We ran r2SCAN molecular dynamics on a primary W recoil in tungsten diselenide (2H phase, CN = 6 (Se), 150-atom supercell, T = 0 K, r2SCAN+rVV10 lattice parameters, v₀ ∥ [-1 0.52 0.48 0.11], 36° from a bond axis, miss distance 0.9 Å to the W atom 3.2 Å ahead, single MD trajectory, 51.4 eV PKA) and found that its distance of the primary knock-on atom (PKA) from its initial position at 93.1 fs is 2.87 angstrom, its distance of the primary knock-on atom (PKA) from its initial position at 145.42 fs is 3.52 angstrom, its distance of the primary knock-on atom (PKA) from its initial position at 210.86 fs is 3.87 angstrom, its distance of the primary knock-on atom (PKA) from its initial position at 317.23 fs is 4.08 angstrom, its distance of the primary knock-on atom (PKA) from its initial position at 469.17 fs is 3.40 angstrom and its distance of the primary knock-on atom (PKA) from its initial position at 703.79 fs is 1.98 angstrom.
We ran G0W0@ωB97X-D3(BJ)//ωB97X-D3(BJ) on gaseous GeCl2(NH2) (name: amidodichlorogermanium) (remark: not checked against measurements) and found that its vertical ionization energy from occupied level 1 (counted from the HOMO, degenerate levels as one) is 9.0 eV, its vertical ionization energy from occupied level 2 (counted from the HOMO, degenerate levels as one) is 10.8 eV, its vertical ionization energy from occupied level 3 (counted from the HOMO, degenerate levels as one) is 11.5 eV, its vertical ionization energy from occupied level 4 (counted from the HOMO, degenerate levels as one) is 11.7 eV, its vertical ionization energy from occupied level 5 (counted from the HOMO, degenerate levels as one) is 12.1 eV and its vertical ionization energy from occupied level 6 (counted from the HOMO, degenerate levels as one) is 12.6 eV.